DFT results

Q: What does GGA-PBEsol give for cubic LiMgHgAs (F-43m, cubic)?
A: The lowest ω_opt(Γ) (< 0 if imaginary) is 72.56 cm^-1.

Q: What does GGA-PBEsol give for trigonal Be4Zn2S3Se3 (P3m1, trigonal)?
A: The lowest ω_opt(Γ) (< 0 if imaginary) is 46.25 cm^-1, the mean electronic dielectric constant ε_∞ is 6.042, the mean long-wavelength refractive index is 2.458 and the birefringence (n_e − n_o) is 0.057.

Q: What does GGA-PBEsol give for tetragonal HfZr2TiO8 (P-42m, tetragonal) (-1% equibiaxial strain in (100))?
A: The lowest ω_opt(Γ) (< 0 if imaginary) is 117.4 cm^-1, the mean electronic dielectric constant ε_∞ is 5.755 and the mean long-wavelength refractive index is 2.399.

Task: estimate the GGA-PBEsol result for monoclinic PbS (lead sulphide) (P21/m, monoclinic) (at 1.5 GPa).
Answer: lowest ω_opt(Γ) (< 0 if imaginary) 37.45 cm^-1

Task: estimate the HSE06 hybrid DFT result for ScMoN3 (Ama2) (+4.5% biaxial strain in the (100) plane).
Answer: lowest ω_opt(Γ) (< 0 if imaginary) -105.1 cm^-1

Task: estimate the GGA-PBEsol result for CdZnSeTe (I212121).
Answer: lowest ω_opt(Γ) (< 0 if imaginary) 43.60 cm^-1

Q: What does r2SCAN meta-GGA give for Li4Cl3Br (Pm-3m) (+2.4% biaxial strain in the (001) plane, other dimensions held)?
A: The lowest ω_opt(Γ) (< 0 if imaginary) is 64.28 cm^-1.

Q: What does MACE-MPA-0 (machine-learned potential) give for CsRbHg2Bi2 (P4mm)?
A: The lowest ω_opt(Γ) (< 0 if imaginary) is 33.62 cm^-1.

Q: What does PET-MAD-S 1.6+D3(BJ) (machine-learned potential) give for trigonal Cd3Zn3SeTe5 (P3m1, trigonal) (uniaxial strain ∥ [0001]: +3%)?
A: The lowest ω_opt(Γ) (< 0 if imaginary) is 21.23 cm^-1.

Task: estimate the DFT-LDA result for cubic MgCu3B (Pm-3m, cubic).
Answer: lowest ω_opt(Γ) (< 0 if imaginary) -31.06 cm^-1

Task: estimate the PET-MAD-S 1.6 (machine-learned potential) result for In2Ga2NSb3 (P3m1).
Answer: lowest ω_opt(Γ) (< 0 if imaginary) 33.70 cm^-1

Q: What does GGA-PBEsol give for cubic Ti6SiAs (Pm-3, cubic)?
A: The lowest ω_opt(Γ) (< 0 if imaginary) is 145.0 cm^-1.